First-principles data

The reaction [C2H3O2]* + Hf(OiPr)4 → OiPr* + [C2H3O2]Hf(OiPr)3 (Hf(OiPr)4 = tetraisopropoxohafnium) at a full inhibitor layer of acetic acid (bound by AcOH + OH* → C2H3O2* + H2O; 3.4 per nm²), less one molecule per cell, on OH-terminated amorphous SiO2 (4.1 OH nm⁻²) (cell footprint 1.45 nm², gas pressure set to 10 Pa) was studied in transition-state theory on r2SCAN+rVV10 (remark: not checked against measurements; an unconfirmed saddle; one patch of a glass that a learned potential made; the slab has a lower form; with estimated vibrations), where its log10 of the net rate per site in s⁻¹ at 150 °C, ignoring competing reactions equals 1.4, its log10 of the net rate per site in s⁻¹ at 250 °C, ignoring competing reactions equals 2.3 and its log10 of the net rate per site in s⁻¹ at 350 °C, ignoring competing reactions equals 1.1.